formula & symmetry & case & theory & result \\
\hline
(010) Al3B2P4As surface & Cm & film thickness 5.3 Å & r2SCAN meta-GGA & ionization energy 5.4 eV \\
(100) Mg5La6Ag surface & Cmmm & film thickness 8.2 Å & PET-OMAD-S (machine-learned potential) & surface energy 0.7 J/m2 \\